Computed values

## low-density non-crystalline InGaZnO4 (mass density 5.53 g/cm³), O vacancy (charge +1; the missing O was bonded to 2 In and 1 Zn; nearest metals In at 2.1 Å, In at 2.1 Å, Zn at 2.7 Å, Zn at 3.6 Å and Zn at 3.7 Å)
HSE06 on r2SCAN geometries results
remark: not checked against measurements; a learned potential made the glass; it may ionize in a larger cell; this form is never the stable one in HSE06
standard deviation of the whole ESR pattern from In, Ga and H hyperfine splittings: 320.5 mT
standard deviation of the whole ESR pattern from In, Ga and H hyperfine splittings (without the nucleus that adds most): 166.8 mT
participation ratio of the spin (as a share of a cell of about 170 atoms): 0.052